Computed values

Ti5SiO12 (space group P1) by DFT-r2SCAN (remark: doubtful: it includes the strain energy of another functional's geometry) => excess enthalpy over a mechanical mixture of C2/c SiO<sub>2</sub> and C2/c TiO<sub>2</sub> 4.815 meV atom⁻¹
Ti<sub>2</sub>SiO<sub>6</sub> (space group Cc, no. 9) by DFT-r2SCAN (remark: doubtful: it includes the strain energy of another functional's geometry) => excess enthalpy over a mechanical mixture of C2/c SiO<sub>2</sub> and C2/c TiO<sub>2</sub> 9.656 meV atom⁻¹